ordered Cs$_{0.625}$Rb$_{0.375}$F in No. 166 / r²SCAN / E$_{hull}$ 8 meV/atom / E$_{coh}$ 3.65 eV atom⁻¹ / density ρ 4.39 g cm⁻³